Q: What does DFT (r2SCAN) give for Th2NbVN6 (R3)?
A: The calculated density is 9.09 g/cm3, the E<sub>hull</sub> (compound itself excluded from the hull) is 28 meV per atom and the E<sub>coh</sub> is 6.69 eV/atom.

Q: What does hybrid DFT (HSE06) give for U<sub>3</sub>N<sub>4</sub>S (R-3m, rhombohedral)?
A: The calculated density is 11.06 g/cm3.

Task: estimate the DFT (r2SCAN) result for U<sub>3</sub>AsP<sub>3</sub> (R3c, rhombohedral).
Answer: calculated density 9.94 g/cm3, E<sub>hull</sub> (compound itself excluded from the hull) -7 meV per atom, E<sub>coh</sub> 5.39 eV/atom and D(E<sub>F</sub>) 0.38 per eV per atom

Task: estimate the DFT (r2SCAN) result for CuNi<sub>3</sub>Ca<sub>2</sub> (R-3m, rhombohedral).
Answer: calculated density 5.74 g/cm3, E<sub>hull</sub> (compound itself excluded from the hull) 5 meV per atom, E<sub>coh</sub> 3.78 eV/atom and D(E<sub>F</sub>) 0.71 per eV per atom

Q: What does r2SCAN+D3 give for MgVO<sub>4</sub>H<sub>2</sub> (Cc, monoclinic)?
A: The calculated density is 3.63 g/cm3 and the E<sub>hull</sub> (compound itself excluded from the hull) is 4 meV per atom.

Q: What does DFT (r2SCAN) give for K2PtSb2 (Cmmm)?
A: The calculated density is 5.35 g/cm3, the E<sub>hull</sub> (compound itself excluded from the hull) is 39 meV per atom, the E<sub>coh</sub> is 3.05 eV/atom and the D(E<sub>F</sub>) is 0.60 per eV per atom.

Task: estimate the DFT (PBE) result for OsRe (Pnma, orthorhombic).
Answer: calculated density 21.44 g/cm3, E<sub>hull</sub> (compound itself excluded from the hull) -15 meV per atom, E<sub>coh</sub> 8.21 eV/atom and D(E<sub>F</sub>) 0.67 per eV per atom

Task: estimate the r2SCAN+U+rVV10 result for V<sub>2</sub>O<sub>3</sub> (C2/c, monoclinic).
Answer: calculated density 4.94 g/cm3 and E<sub>hull</sub> (compound itself excluded from the hull) -52 meV per atom
As measured, V2O3 (corundum, R-3c) has a density of 4.87 g/cm³ (given as specific gravity).

Task: estimate the r2SCAN+U result for KU<sub>4</sub>O<sub>12</sub>H<sub>3</sub> (R3, rhombohedral).
Answer: calculated density 6.79 g/cm3

Q: What does DFT (r2SCAN) give for GaAu<sub>2</sub>Mg<sub>2</sub> (P-3m1, trigonal)?
A: The calculated density is 8.90 g/cm3, the E<sub>hull</sub> (compound itself excluded from the hull) is 34 meV per atom, the E<sub>coh</sub> is 3.10 eV/atom and the D(E<sub>F</sub>) is 0.22 per eV per atom.

Q: What does r2SCAN+U give for V<sub>3</sub>Fe<sub>2</sub>MnO<sub>12</sub> (Cc, monoclinic)?
A: The calculated density is 4.52 g/cm3.

Task: estimate the DFT (r2SCAN) result for rocksalt LaSe.
Answer: calculated density 6.36 g/cm3, E<sub>hull</sub> (compound itself excluded from the hull) -240 meV per atom, E<sub>coh</sub> 5.49 eV/atom and D(E<sub>F</sub>) 0.64 per eV per atom
When it is measured, the cohesive energy is 1062 kJ/mol (extrapolated to 0 K from high temperature, Knudsen effusion mass spectrometry).

Task: estimate the DFT (PBE) result for CrNaCs<sub>2</sub>Br<sub>6</sub> (Fm-3m, cubic).
Answer: calculated density 4.04 g/cm3, E<sub>hull</sub> (compound itself excluded from the hull) 24 meV per atom and E<sub>coh</sub> 2.87 eV/atom

Q: What does DFT (r2SCAN) give for LaI<sub>3</sub> (P2<sub>1</sub>/m, monoclinic)?
A: The calculated density is 4.83 g/cm3, the E<sub>hull</sub> (compound itself excluded from the hull) is 13 meV per atom and the E<sub>coh</sub> is 3.69 eV/atom.
Measurements on LaI3 (Cmcm) find a density of 5.61 g/cm³ and a cohesive energy of 3.67 eV per atom (heats of formation).

Q: What does r2SCAN+rVV10 give for InMgKSb<sub>2</sub> (Pmc2<sub>1</sub>, orthorhombic)?
A: The calculated density is 4.30 g/cm3, the E<sub>hull</sub> (compound itself excluded from the hull) is 28 meV per atom and the E<sub>coh</sub> is 2.69 eV/atom.

Q: What does DFT (r2SCAN) give for LuZrB8 (Cmmm) (no spin)?
A: The calculated density is 6.14 g/cm3, the E<sub>coh</sub> is 6.47 eV/atom and the D(E<sub>F</sub>) is 0.16 per eV per atom.